First-principles data

HgBeSe2 (I-42d)
functional: BSE on r2SCAN
Be K-edge XLD: 3.66 Mb
energy of the first Be K-edge peak below the conduction band minimum (BSE): -2.2 eV

BaGeO6Te (P312, #149), temperature: 300
functional: r2SCAN
κL along c at 300 K (r2SCAN-BTE): 4.65 W m-1 K-1

GaY4Zn3 (Pmm2, #25)
functional: r2SCAN
bulk modulus B: 65 GPa

Sm2SiO4Se (Pbcm)
functional: r2SCAN
cutoff MFP giving half of the total lattice thermal conductivity at 300 K by the BTE with the r2SCAN meta-GGA: 14.8 nm
four-phonon scattering rate of heat-carrying phonons normalized to their total rate at 300 K (Boltzmann equation, r2SCAN functional): 4.8 %

Ge3SbV12 (Pmmm, #47)
functional: PBEsol
bulk modulus B: 197 GPa

NaTc3As2 (P6/mmm), start: r²SCAN
functional: G₀W₀@r2SCAN
G0W0 quasiparticle lifetime of electrons 2 eV above the Fermi level: 4.4 fs
G0W0 electron inelastic mean free path at 2 eV: 1.68 nm
quasihole lifetime at 2 eV from one-shot GW: 2.9 fs
hot-hole inelastic mean free path λh at 2 eV from one-shot GW: 0.7 nm
G0W0 electron inelastic mean free path at 5 eV: 0.8 nm

Hf4N6Zr (Cmcm, #63)
functional: r2SCAN
volume per atom: 11.9 Å³/atom

Cd4ZnS5 (R3m)
functional: G₀W₀@r2SCAN, with spin-orbit coupling where it matters, at 300 K
G0W0 hole density-of-states effective mass: 1.23 m₀